Computed values

With DFT-r2SCAN, we obtain for the hafnium iron germanide Hf$_2$FeGe$_2$ (C2/m, No. 12) an electrons per atom (filled shells, Hf 5d) of 3.1, a band centre from the Fermi level (filled shells, Hf 5d) of -2.51 eV, an electrons per atom (filled shells, Fe 3d) of 6.9, a band centre from the Fermi level (filled shells, Fe 3d) of -2.41 eV, an electrons per atom (filled shells, Ge 4s) of 1.3 and a band centre from the Fermi level (filled shells, Ge 4s) of -9.74 eV.
With DFT-r2SCAN, we obtain for intermetallic Rh$_3$AuAl$_4$ (P4/mmm, No. 123) an electrons per atom (filled shells, Rh 4d) of 8.5, a band centre from the Fermi level (filled shells, Rh 4d) of -3.47 eV, an electrons per atom (filled shells, Au 5d) of 9.6, a band centre from the Fermi level (filled shells, Au 5d) of -5.96 eV, an electrons per atom (filled shells, Al 3p) of 2.1 and a band centre from the Fermi level (filled shells, Al 3p) of -4.86 eV.
Calculations on Pd6Au5Sn (Immm) with DFT-r2SCAN yield an electrons per atom (filled shells, Pd 4d) of 9.4, a band centre from the Fermi level (filled shells, Pd 4d) of -2.45 eV, an electrons per atom (filled shells, Au 5d) of 9.7, a band centre from the Fermi level (filled shells, Au 5d) of -3.98 eV, an electrons per atom (filled shells, Sn 5s) of 1.4 and a band centre from the Fermi level (filled shells, Sn 5s) of -8.18 eV.
With r2SCAN+rVV10, we obtain for GeS$_4$TlY (P2$_1$/m, No. 11) an electrons per atom (filled shells, Ge 4p) of 2.2, an electrons per atom (filled shells, S 3p) of 4.6 and a band centre from the valence band top (filled shells, S 3p) of -2.06 eV.
Calculations on the barium titanium iridium oxide Ba$_2$TiIrO$_6$ (Fm$\bar{3}$m, No. 225) with DFT-r2SCAN yield an electrons per atom (filled shells, Ba 5p) of 5.9, a band centre from the Fermi level (filled shells, Ba 5p) of -11.52 eV, an electrons per atom (filled shells, Ti 3d) of 2.1, a band centre from the Fermi level (filled shells, Ti 3d) of -4.31 eV, an electrons per atom (filled shells, Ir 5d) of 6.7 and a band centre from the Fermi level (filled shells, Ir 5d) of -3.75 eV.
Calculations on intermetallic BaCu$_5$Ga$_7$ (Imm2, No. 44) with DFT-r2SCAN yield an electrons per atom (filled shells, Ba 5p) of 5.9, a band centre from the Fermi level (filled shells, Ba 5p) of -13.20 eV, an electrons per atom (filled shells, Cu 3d) of 9.7, a band centre from the Fermi level (filled shells, Cu 3d) of -3.43 eV, an electrons per atom (filled shells, Ga 4s) of 1.2 and a band centre from the Fermi level (filled shells, Ga 4s) of -6.31 eV.
With DFT-r2SCAN, we obtain for AlCu$_4$ScTiZn (P4/mmm, No. 123) an electrons per atom (filled shells, Sc 3d) of 2.2, a band centre from the Fermi level (filled shells, Sc 3d) of -2.25 eV, an electrons per atom (filled shells, Ti 3d) of 3.2, a band centre from the Fermi level (filled shells, Ti 3d) of -1.88 eV, an electrons per atom (filled shells, Cu 3d) of 9.7 and a band centre from the Fermi level (filled shells, Cu 3d) of -3.46 eV.
With DFT-r2SCAN, we obtain for the nickel copper antimonide Ni$_{15}$CuSb$_4$ (P4/mmm, No. 123) an electrons per atom (filled shells, Ni 3d) of 8.9, a band centre from the Fermi level (filled shells, Ni 3d) of -2.04 eV, an electrons per atom (filled shells, Cu 3d) of 9.7, a band centre from the Fermi level (filled shells, Cu 3d) of -2.85 eV, an electrons per atom (filled shells, Sb 5s) of 1.6 and a band centre from the Fermi level (filled shells, Sb 5s) of -11.09 eV.
Calculations on ordered LaZn$_2$Sn$_{0.5}$Ge$_{1.5}$ (P$\bar{4}$m2, No. 115) with DFT-r2SCAN yield an electrons per atom (filled shells, Ge 4p) of 3.5 and a band centre from the Fermi level (filled shells, Ge 4p) of -3.43 eV.
With r2SCAN+U, we obtain for silver neptunyl(V) selenite (P$\bar{1}$, No. 2) an electrons per atom (filled shells, Ag 4d) of 9.9, a band centre from the valence band top (filled shells, Ag 4d) of -1.59 eV, an electrons per atom (filled shells, Np 6d) of 1.5, a band centre from the valence band top (filled shells, Np 6d) of -4.03 eV, an electrons per atom (filled shells, Np 5f) of 3.7 and a band centre from the valence band top (filled shells, Np 5f) of -1.29 eV.
With DFT-r2SCAN, we obtain for the sodium osmium oxide Na$_5$Os$_3$O$_{12}$ (P31m, No. 157) an electrons per atom (filled shells, Os 5d) of 5.0, a band centre from the Fermi level (filled shells, Os 5d) of -5.59 eV, an electrons per atom (filled shells, O 2p) of 4.8 and a band centre from the Fermi level (filled shells, O 2p) of -4.14 eV.
With DFT-r2SCAN, we obtain for intermetallic Sr$_2$PdIn$_3$ (P6$_3$/mmc, No. 194) an electrons per atom (filled shells, Pd 4d) of 9.4, a band centre from the Fermi level (filled shells, Pd 4d) of -2.83 eV, an electrons per atom (filled shells, In 5s) of 1.3, a band centre from the Fermi level (filled shells, In 5s) of -5.51 eV, an electrons per atom (filled shells, In 5p) of 2.5 and a band centre from the Fermi level (filled shells, In 5p) of -2.34 eV.
Calculations on the strontium lanthanum titanium oxide Sr$_3$LaTi$_2$O$_8$ (P1, No. 1) with r2SCAN+U yield an electrons per atom (filled shells, La 5d) of 1.2, a band centre from the valence band top (filled shells, La 5d) of -5.22 eV, an electrons per atom (filled shells, La 4f) of 0.2, a band centre from the valence band top (filled shells, La 4f) of -4.36 eV, an electrons per atom (filled shells, Ti 3d) of 2.1 and a band centre from the valence band top (filled shells, Ti 3d) of -5.00 eV.
Calculations on intermetallic La$_3$Zn$_4$Sn$_2$ (C2/m, No. 12) with DFT-r2SCAN yield an electrons per atom (filled shells, Sn 5s) of 1.4, a band centre from the Fermi level (filled shells, Sn 5s) of -7.32 eV, an electrons per atom (filled shells, Sn 5p) of 3.4 and a band centre from the Fermi level (filled shells, Sn 5p) of -1.88 eV.
Calculations on the barium yttrium chromium oxide BaYCr$_2$O$_8$ (C2, No. 5) with r2SCAN+U yield an electrons per atom (filled shells, Ba 5p) of 5.9, a band centre from the valence band top (filled shells, Ba 5p) of -12.48 eV, an electrons per atom (filled shells, Y 4d) of 1.1, a band centre from the valence band top (filled shells, Y 4d) of -4.91 eV, an electrons per atom (filled shells, Cr 3d) of 3.9 and a band centre from the valence band top (filled shells, Cr 3d) of -5.69 eV.
With DFT-r2SCAN, we obtain for ordered SrZn$_2$Ge$_{1.5}$Si$_{0.5}$ (P$\bar{4}$m2, No. 115) an electrons per atom (filled shells, Si 3p) of 3.4 and a band centre from the Fermi level (filled shells, Si 3p) of -3.17 eV.
With DFT-r2SCAN, we obtain for intermetallic Y$_8$RhGa$_2$ (C2/m, No. 12) an electrons per atom (filled shells, Ga 4p) of 2.6 and a band centre from the Fermi level (filled shells, Ga 4p) of -1.69 eV.
Calculations on the strontium chromium molybdenum oxide Sr$_3$Cr$_2$MoO$_9$ (P$\bar{3}$m1, No. 164) with r2SCAN+U yield an electrons per atom (filled shells, Cr 3d) of 4.1, a band centre from the valence band top (filled shells, Cr 3d) of -2.49 eV, an electrons per atom (filled shells, Mo 4d) of 3.4, a band centre from the valence band top (filled shells, Mo 4d) of -5.74 eV, an electrons per atom (filled shells, O 2p) of 5.1 and a band centre from the valence band top (filled shells, O 2p) of -3.43 eV.
Calculations on intermetallic NiPtAu$_2$ (R3m, No. 160) with DFT-r2SCAN yield an electrons per atom (filled shells, Ni 3d) of 8.7, a band centre from the Fermi level (filled shells, Ni 3d) of -2.26 eV, an electrons per atom (filled shells, Pt 5d) of 9.0, a band centre from the Fermi level (filled shells, Pt 5d) of -3.33 eV, an electrons per atom (filled shells, Au 5d) of 9.7 and a band centre from the Fermi level (filled shells, Au 5d) of -4.54 eV.
With r2SCAN+U, we obtain for the strontium nickel ruthenium oxide SrNiRuO$_6$ (C2, No. 5) an electrons per atom (filled shells, Ni 3d) of 7.9, a band centre from the valence band top (filled shells, Ni 3d) of -4.38 eV, an electrons per atom (filled shells, Ru 4d) of 5.4, a band centre from the valence band top (filled shells, Ru 4d) of -4.97 eV, an electrons per atom (filled shells, O 2p) of 4.8 and a band centre from the valence band top (filled shells, O 2p) of -3.32 eV.
Calculations on La6Ge2N (P21/c) with DFT-r2SCAN yield an electrons per atom (filled shells, La 5d) of 2.0, a band centre from the Fermi level (filled shells, La 5d) of -1.53 eV, an electrons per atom (filled shells, La 4f) of 0.1, a band centre from the Fermi level (filled shells, La 4f) of -1.41 eV, an electrons per atom (filled shells, Ge 4s) of 1.4 and a band centre from the Fermi level (filled shells, Ge 4s) of -7.83 eV.
With DFT-r2SCAN, we obtain for Ca2Ga3Si (Pmm2) an electrons per atom (filled shells, Ga 4s) of 1.1, a band centre from the Fermi level (filled shells, Ga 4s) of -7.26 eV, an electrons per atom (filled shells, Ga 4p) of 2.7, a band centre from the Fermi level (filled shells, Ga 4p) of -2.83 eV, an electrons per atom (filled shells, Si 3p) of 3.3 and a band centre from the Fermi level (filled shells, Si 3p) of -3.08 eV.
Calculations on intermetallic VPd$_4$Pt$_4$ (I4/mmm, No. 139) with DFT-r2SCAN yield an electrons per atom (filled shells, V 3d) of 3.7, a band centre from the Fermi level (filled shells, V 3d) of -2.69 eV, an electrons per atom (filled shells, Pd 4d) of 9.2, a band centre from the Fermi level (filled shells, Pd 4d) of -3.00 eV, an electrons per atom (filled shells, Pt 5d) of 8.9 and a band centre from the Fermi level (filled shells, Pt 5d) of -3.50 eV.
Calculations on I$_2$O$_3$Rb$_8$ (C2/m, No. 12) with r2SCAN+rVV10 yield an electrons per atom (filled shells, Rb 4p) of 6.0, a band centre from the valence band top (filled shells, Rb 4p) of -11.16 eV, an electrons per atom (filled shells, O 2p) of 5.4, a band centre from the valence band top (filled shells, O 2p) of -0.28 eV, an electrons per atom (filled shells, I 5p) of 5.7 and a band centre from the valence band top (filled shells, I 5p) of -3.25 eV.
Calculations on the rubidium thallium protactinium telluride RbTl$_2$PaTe$_4$ (P2/m, No. 10) with r2SCAN+rVV10 yield an electrons per atom (filled shells, Pa 5f) of 1.7, a band centre from the valence band top (filled shells, Pa 5f) of -1.25 eV, an electrons per atom (filled shells, Te 5s) of 1.7, a band centre from the valence band top (filled shells, Te 5s) of -10.55 eV, an electrons per atom (filled shells, Te 5p) of 4.4 and a band centre from the valence band top (filled shells, Te 5p) of -2.00 eV.
Calculations on the potassium gadolinium copper selenide KGd$_2$CuSe$_4$ (Cmcm, No. 63) with r2SCAN+rVV10 yield an electrons per atom (filled shells, K 3p) of 6.0, a band centre from the valence band top (filled shells, K 3p) of -13.69 eV, an electrons per atom (filled shells, Gd 5d) of 1.9, an electrons per atom (filled shells, Gd 4f) of 7.1, a band centre from the valence band top (filled shells, Gd 4f) of -5.12 eV and an electrons per atom (filled shells, Cu 3d) of 9.7.
Calculations on the copper nickel oxide Cu$_2$NiO$_3$ (Pmmn, No. 59) with r2SCAN+U yield an electrons per atom (filled shells, Cu 3d) of 9.3, a band centre from the valence band top (filled shells, Cu 3d) of -2.26 eV, an electrons per atom (filled shells, Ni 3d) of 8.2, a band centre from the valence band top (filled shells, Ni 3d) of -3.22 eV, an electrons per atom (filled shells, O 2p) of 5.2 and a band centre from the valence band top (filled shells, O 2p) of -3.95 eV.
Calculations on ScNi3Al9 (R32) with DFT-r2SCAN yield an electrons per atom (filled shells, Sc 3d) of 2.0, a band centre from the Fermi level (filled shells, Sc 3d) of -1.91 eV, an electrons per atom (filled shells, Ni 3d) of 8.9, a band centre from the Fermi level (filled shells, Ni 3d) of -2.68 eV, an electrons per atom (filled shells, Al 3p) of 2.2 and a band centre from the Fermi level (filled shells, Al 3p) of -3.68 eV.
Calculations on intermetallic Ir$_2$TiSn (I4/mmm, No. 139) with DFT-r2SCAN yield an electrons per atom (filled shells, Ir 5d) of 8.1, a band centre from the Fermi level (filled shells, Ir 5d) of -3.52 eV, an electrons per atom (filled shells, Ti 3d) of 2.8, a band centre from the Fermi level (filled shells, Ti 3d) of -3.05 eV, an electrons per atom (filled shells, Sn 5s) of 1.3 and a band centre from the Fermi level (filled shells, Sn 5s) of -9.49 eV.
With r2SCAN+rVV10, we obtain for ordered HgTe$_{0.8}$S$_{0.2}$ (R3m, No. 160) an electrons per atom (filled shells, S 3p) of 5.0 and a band centre from the Fermi level (filled shells, S 3p) of -3.04 eV.
Calculations on Ag3PdF8 (C222) with DFT-r2SCAN yield an electrons per atom (filled shells, Ag 4d) of 9.7, a band centre from the Fermi level (filled shells, Ag 4d) of -1.96 eV, an electrons per atom (filled shells, Pd 4d) of 7.6, a band centre from the Fermi level (filled shells, Pd 4d) of -5.02 eV, an electrons per atom (filled shells, F 2p) of 5.6 and a band centre from the Fermi level (filled shells, F 2p) of -4.46 eV.
With DFT-r2SCAN, we obtain for intermetallic La$_3$Ni$_6$Zn$_2$ (Im$\bar{3}$m, No. 229) an electrons per atom (filled shells, Zn 3d) of 9.9 and a band centre from the Fermi level (filled shells, Zn 3d) of -7.47 eV.